Calculated properties

We ran r2SCAN meta-GGA on Bi1 In2 O6 Sb1 in R3, rhombohedral (remark: doubtful) and found that its excess enthalpy over a mechanical mixture of R3c BiInO3 and R3c SbInO3 is 14.89 meV/atom.